According to scalar-relativistic PBE0, the hydrogen–iridium neutral-atom pair in isolation (lowest electronic state found, head-on collision, by centre-of-mass energy) (remark: not checked against measurements) has a turning-point distance for a collision energy of 300 eV of 0.3732 Å, a turning-point distance for a collision energy of 1000 eV of 0.2244 Å and a turning-point distance for a collision energy of 3000 eV of 0.1307 Å.
At the HSE06 on r²SCAN+rVV10 geometries level, antipolar orthorhombic (Pbca) ZrO2 with La on 3.12% of the cation sites, Al on 3.12% of the cation sites and compensating vacancies on 1.56% of the O sites (stress-free, one quasi-random Zr30LaAlO63 cell) (remark: not checked against measurements) shows an energy difference from the polar Pca2_1 phase, E − E(Pca2_1) of -10.9 meV per formula unit.
At the r²SCAN+rVV10 level, the reaction O-H* + GaMe3 → O-GaMe2* + CH4 (GaMe3 = trimethylgallium) at a full inhibitor layer of (dimethylamino)trimethylsilane (bound by SiMe3(NMe2) + H* → SiC3H9* + C2H7N; 2.7 per nm²) on a-Al2O3 with an OH site density of 7.2 sites/nm² (1.11 nm² cell) (remark: one patch of a glass that a learned potential made; the slab has a lower form) shows a d_TS(H–C), reacting atoms of 1.32 Å, a d_TS(Ga–O), reacting atoms of 2.94 Å, a d_TS(O–H), reacting atoms of 1.31 Å and a d_TS(Ga–C), reacting atoms of 2.26 Å.
According to HSE06 on r²SCAN geometries, an O atom (bonded to 1 In and 2 Ga; 2.79 Å from the defect) at interstitial H (charge -1; as a hydroxyl; nearest metals Zn at 2.5 Å, Ga at 2.6 Å, In at 2.7 Å, Zn at 2.8 Å and Ga at 3.0 Å) in low-density a-InGaZnO4 (ρ = 5.53 g/cm³) (remark: such values missed their lab check; a learned potential made the glass; the structure isn't a minimum in HSE06; metals trap two of the electrons, and in HSE06 such forms are almost never as stable as charge +1; includes a lasting rearrangement of the glass) has a ¹⁷O QCC (C_Q) of 6.90 MHz.
According to r²SCAN+rVV10, NiCp2 adsorbed on bare Ge(100), with buckled dimers (p(2×2)) (coverage 0.78 per nm², intact) (remark: partly dissociated, with a bond stretched by over 18%) has a d_min(Ni_ads-Ge_surf) of 2.31 Å, a d_min(C_ads-Ge_surf) of 2.07 Å, a largest Δd(Ni-C) on adsorption of 1.266 Å, a largest C-C bond length change, adsorbed minus free molecule of 0.078 Å and a largest Δd(C-H) on adsorption of 0.014 Å.
According to rev-vdW-DF2, the Mo((CH3)3CN) moiety bound to the (321) face of elemental molybdenum has an adsorbate net charge from Bader charge analysis of -0.66 e, a Δφ on adsorption at 1.11 nm² per adsorbate of -0.56 eV and a largest harmonic frequency of the adsorbed species of 3007 cm⁻¹.
According to rev-vdW-DF2, dissociation of adsorbed SiH2F2 into adsorbed SiH2F and an adsorbed F atom on Ni-terminated δ-Ni2Si(100) (axes b < a < c) (remark: it probably has a faster way to split) has a silicon-fluorine distance in the activated complex (bond being broken) of 2.02 Å, a magnitude of the imaginary frequency at the transition state in the rigid-slab approximation of 145 cm⁻¹, a transition-state net Bader charge of the adsorbate of -0.49 e and a ZPE(TS) − ZPE(reactant state) of -0.04 eV.
At the B2GP-PLYP-D3(BJ)//ωB97X-D3(BJ) level, the gas-phase ion-pair formation e⁻ + GeMe3 → GeMe2⁺ + CH3⁻ + e⁻ (remark: not checked against measurements) shows a thermochemical onset at 0 K of 9.90 eV.